DFT results

According to scalar-relativistic PBE0, a neutral N atom interacting with a neutral In atom in vacuum (lowest state found, E(AB) − E(A) − E(B)) (remark: not checked against measurements) has a pair potential V(r) at r = 1 Å of 52.23 eV, a pair potential V(r) at r = 1.1 Å of 32.42 eV, a pair potential V(r) at r = 1.2 Å of 19.76 eV, a pair potential V(r) at r = 1.3 Å of 11.62 eV, a pair potential V(r) at r = 1.4 Å of 6.456 eV and a pair potential V(r) at r = 1.5 Å of 3.265 eV.
According to scalar-relativistic LDA, a neutral S atom interacting with a neutral W atom in vacuum (lowest state found, E(AB) − E(A) − E(B)) (remark: not checked against measurements) has a pair potential V(r) at r = 0.6 Å of 885.6 eV, a pair potential V(r) at r = 0.7 Å of 520.9 eV and a pair potential V(r) at r = 0.8 Å of 317.7 eV.
According to scalar-relativistic LDA, a neutral Mg atom interacting with a neutral Re atom in vacuum (lowest state found, E(AB) − E(A) − E(B)) (remark: not checked against measurements; lacks spin-orbit coupling, which matters here) has a pair potential V(r) at r = 1.5 Å of 13.15 eV, a pair potential V(r) at r = 1.6 Å of 8.785 eV, a pair potential V(r) at r = 1.8 Å of 3.780 eV, a pair potential V(r) at r = 2 Å of 1.466 eV, a pair potential V(r) at r = 2.2 Å of 0.375 eV and a pair potential V(r) at r = 2.4 Å of -0.197 eV.
At the scalar-relativistic r2SCAN level, a neutral S atom interacting with a neutral Pd atom in vacuum (lowest state found, E(AB) − E(A) − E(B)) (remark: not checked against measurements) shows a pair potential V(r) at r = 2 Å of -3.255 eV.
At the scalar-relativistic Hartree-Fock level, a neutral Li atom interacting with a neutral Br atom in vacuum (lowest state found, E(AB) − E(A) − E(B)) (remark: not checked against measurements) shows a pair potential V(r) at r = 1.4 Å of 4.019 eV, a pair potential V(r) at r = 1.5 Å of 1.454 eV, a pair potential V(r) at r = 1.6 Å of -0.324 eV and a pair potential V(r) at r = 1.8 Å of -2.317 eV.
According to scalar-relativistic MP2, a neutral F atom interacting with a neutral Ne atom in vacuum (lowest state found, E(AB) − E(A) − E(B)) (remark: not checked against measurements) has a pair potential V(r) at r = 0.7 Å of 74.09 eV, a pair potential V(r) at r = 0.8 Å of 45.27 eV, a pair potential V(r) at r = 0.9 Å of 30.07 eV, a pair potential V(r) at r = 1 Å of 21.95 eV, a pair potential V(r) at r = 1.1 Å of 15.46 eV and a pair potential V(r) at r = 1.2 Å of 9.731 eV.
At the scalar-relativistic LDA level, a neutral Rb atom interacting with a neutral Pt atom in vacuum (lowest state found, E(AB) − E(A) − E(B)) (remark: not checked against measurements) shows a pair potential V(r) at r = 0.35 Å of 9783.5 eV, a pair potential V(r) at r = 0.4 Å of 6738.3 eV, a pair potential V(r) at r = 0.45 Å of 4741.7 eV, a pair potential V(r) at r = 0.5 Å of 3363.4 eV, a pair potential V(r) at r = 0.6 Å of 1788.1 eV and a pair potential V(r) at r = 0.7 Å of 1030.3 eV.
At the scalar-relativistic MP2 level, a neutral K atom interacting with a neutral Se atom in vacuum (lowest state found, E(AB) − E(A) − E(B)) (remark: not checked against measurements) shows a pair potential V(r) at r = 0.4 Å of 2322.2 eV, a pair potential V(r) at r = 0.45 Å of 1692.2 eV, a pair potential V(r) at r = 0.5 Å of 1218.1 eV, a pair potential V(r) at r = 0.6 Å of 677.8 eV, a pair potential V(r) at r = 0.7 Å of 414.7 eV and a pair potential V(r) at r = 0.8 Å of 270.0 eV.
At the scalar-relativistic MP2 level, a neutral Ni atom interacting with a neutral Te atom in vacuum (lowest state found, E(AB) − E(A) − E(B)) (remark: not checked against measurements) shows a pair potential V(r) at r = 0.3 Å of 8993.9 eV, a pair potential V(r) at r = 0.5 Å of 2160.1 eV, a pair potential V(r) at r = 0.6 Å of 1157.7 eV, a pair potential V(r) at r = 0.9 Å of 256.1 eV, a pair potential V(r) at r = 1 Å of 155.9 eV and a pair potential V(r) at r = 1.1 Å of 94.88 eV.
At the scalar-relativistic CCSD(T) level, a neutral Li atom interacting with a neutral V atom in vacuum (lowest state found, E(AB) − E(A) − E(B)) (remark: not checked against measurements) shows a pair potential V(r) at r = 0.7 Å of 69.49 eV, a pair potential V(r) at r = 0.8 Å of 43.61 eV, a pair potential V(r) at r = 0.9 Å of 27.24 eV, a pair potential V(r) at r = 1 Å of 17.19 eV, a pair potential V(r) at r = 1.1 Å of 11.19 eV and a pair potential V(r) at r = 1.2 Å of 7.659 eV.
At the scalar-relativistic MP2 level, a neutral Sn atom interacting with a neutral Os atom in vacuum (lowest state found, E(AB) − E(A) − E(B)) (remark: not checked against measurements) shows a pair potential V(r) at r = 1 Å of 295.7 eV.
According to scalar-relativistic CCSD(T), a neutral Al atom interacting with a neutral Hf atom in vacuum (lowest state found, E(AB) − E(A) − E(B)) (remark: not checked against measurements; lacks spin-orbit coupling, which matters here) has a pair potential V(r) at r = 1.5 Å of 14.31 eV, a pair potential V(r) at r = 1.6 Å of 9.563 eV, a pair potential V(r) at r = 1.8 Å of 4.005 eV, a pair potential V(r) at r = 2.2 Å of -0.600 eV and a pair potential V(r) at r = 2.4 Å of -1.473 eV.